First-principles data

MgHg3Se4 (No. 215), hole carriers
functional: r²SCAN with spin–orbit coupling
remark: The undoped crystal's own electrons and holes change the coefficient by 10 μV/K or more up to 10¹⁸ per cm³ at 300 K, up to 10¹⁹ at 600 K and up to 10²⁰ at 900 K, and the second set's often at heavier doping and lower temperature too. Those values, of which some even have their sign reversed, hang on the gap, and on giving electrons and holes the same relaxation time. r2SCAN usually makes a gap too narrow. HSE06 gives these bands a gap of 0.65 eV
900 K Seebeck coefficient when doped to 1e+18 carriers per cubic centimeter: -105 μV/K
900 K Seebeck coefficient when doped to 1e+19 carriers per cubic centimeter: 58 μV/K
900 K Seebeck coefficient when doped to 1e+20 carriers per cubic centimeter: 296 μV/K
900 K Seebeck coefficient when doped to 1e+21 carriers per cubic centimeter: 148 μV/K

CaV2O6 (C2/m), holes
functional: HSE06 with spin–orbit coupling
900 K Seebeck coefficient when doped to 1e+18 carriers per cubic centimeter: 848 μV/K
900 K Seebeck coefficient when doped to 1e+19 carriers per cubic centimeter: 649 μV/K
900 K Seebeck coefficient when doped to 1e+20 carriers per cubic centimeter: 451 μV/K
900 K Seebeck coefficient when doped to 1e+21 carriers per cubic centimeter: 252 μV/K

Al2Se2S (No. 44), hole carriers
functional: r²SCAN with spin–orbit coupling
900 K Seebeck coefficient when doped to 1e+18 carriers per cubic centimeter: 724 μV/K
900 K Seebeck coefficient when doped to 1e+19 carriers per cubic centimeter: 525 μV/K
900 K Seebeck coefficient when doped to 1e+20 carriers per cubic centimeter: 328 μV/K
900 K Seebeck coefficient when doped to 1e+21 carriers per cubic centimeter: 139 μV/K

BaAl2Si3O4N4 (Cmc21), holes
functional: r²SCAN with spin–orbit coupling
900 K Seebeck coefficient when doped to 1e+18 carriers per cubic centimeter: 786 μV/K
900 K Seebeck coefficient when doped to 1e+19 carriers per cubic centimeter: 588 μV/K
900 K Seebeck coefficient when doped to 1e+20 carriers per cubic centimeter: 390 μV/K
900 K Seebeck coefficient when doped to 1e+21 carriers per cubic centimeter: 194 μV/K

Li4TaNb3O12 (No. 146), hole carriers
functional: HSE06 with spin–orbit coupling
900 K Seebeck coefficient when doped to 1e+18 carriers per cubic centimeter: 887 μV/K
900 K Seebeck coefficient when doped to 1e+19 carriers per cubic centimeter: 689 μV/K
900 K Seebeck coefficient when doped to 1e+20 carriers per cubic centimeter: 491 μV/K
900 K Seebeck coefficient when doped to 1e+21 carriers per cubic centimeter: 295 μV/K

ZnInAlF6 (No. 74), electron transport
functional: r²SCAN with spin–orbit coupling
900 K Seebeck coefficient when doped to 1e+18 carriers per cubic centimeter: -747 μV/K
900 K Seebeck coefficient when doped to 1e+19 carriers per cubic centimeter: -549 μV/K
900 K Seebeck coefficient when doped to 1e+20 carriers per cubic centimeter: -351 μV/K
900 K Seebeck coefficient when doped to 1e+21 carriers per cubic centimeter: -158 μV/K

Cs2PtCl4 (P4/mmm), holes
functional: r²SCAN with spin–orbit coupling
remark: The holes are so heavy that they may hop rather than move in bands, which the calculation assumes
900 K Seebeck coefficient when doped to 1e+18 carriers per cubic centimeter: 803 μV/K
900 K Seebeck coefficient when doped to 1e+19 carriers per cubic centimeter: 605 μV/K
900 K Seebeck coefficient when doped to 1e+20 carriers per cubic centimeter: 406 μV/K
900 K Seebeck coefficient when doped to 1e+21 carriers per cubic centimeter: 210 μV/K

La2Mo2O9 (P1), electrons
functional: r²SCAN with spin–orbit coupling
remark: The electrons are so heavy that they may hop rather than move in bands, which the calculation assumes
900 K Seebeck coefficient when doped to 1e+18 carriers per cubic centimeter: -814 μV/K
900 K Seebeck coefficient when doped to 1e+19 carriers per cubic centimeter: -616 μV/K
900 K Seebeck coefficient when doped to 1e+20 carriers per cubic centimeter: -418 μV/K
900 K Seebeck coefficient when doped to 1e+21 carriers per cubic centimeter: -222 μV/K

hexagonal MoTe2, electron transport
functional: r²SCAN with spin–orbit coupling
remark: The undoped crystal's own electrons and holes change the coefficient by 10 μV/K or more up to 10¹⁹ per cm³ at 900 K, and the second set's often at heavier doping and lower temperature too. Those values hang on the gap, and on giving electrons and holes the same relaxation time. r2SCAN usually makes a gap too narrow. HSE06 gives these bands a gap of 1.15 eV
900 K Seebeck coefficient when doped to 1e+18 carriers per cubic centimeter: -330 μV/K
900 K Seebeck coefficient when doped to 1e+19 carriers per cubic centimeter: -526 μV/K
900 K Seebeck coefficient when doped to 1e+20 carriers per cubic centimeter: -355 μV/K
900 K Seebeck coefficient when doped to 1e+21 carriers per cubic centimeter: -169 μV/K

Bi2MgSe4 (No. 166), electron transport
functional: r²SCAN with spin–orbit coupling
remark: The undoped crystal's own electrons and holes change the coefficient by 10 μV/K or more up to 10¹⁸ per cm³ at 600 K and up to 10¹⁹ at 900 K, and the second set's often at heavier doping and lower temperature too. Those values hang on the gap, and on giving electrons and holes the same relaxation time. r2SCAN usually makes a gap too narrow. HSE06 gives these bands a gap of 0.51 eV
900 K Seebeck coefficient when doped to 1e+18 carriers per cubic centimeter: -156 μV/K
900 K Seebeck coefficient when doped to 1e+19 carriers per cubic centimeter: -245 μV/K
900 K Seebeck coefficient when doped to 1e+20 carriers per cubic centimeter: -123 μV/K

AsPO5 (No. 19), hole carriers
functional: r²SCAN with spin–orbit coupling
remark: The holes are so heavy that they may hop rather than move in bands, which the calculation assumes
900 K Seebeck coefficient when doped to 1e+18 carriers per cubic centimeter: 828 μV/K
900 K Seebeck coefficient when doped to 1e+19 carriers per cubic centimeter: 630 μV/K
900 K Seebeck coefficient when doped to 1e+20 carriers per cubic centimeter: 431 μV/K
900 K Seebeck coefficient when doped to 1e+21 carriers per cubic centimeter: 229 μV/K

La2BiO5 (P21/c), electrons
functional: HSE06 with spin–orbit coupling
900 K Seebeck coefficient when doped to 1e+18 carriers per cubic centimeter: -6 μV/K
900 K Seebeck coefficient when doped to 1e+19 carriers per cubic centimeter: -11 μV/K
900 K Seebeck coefficient when doped to 1e+20 carriers per cubic centimeter: -57 μV/K
900 K Seebeck coefficient when doped to 1e+21 carriers per cubic centimeter: -81 μV/K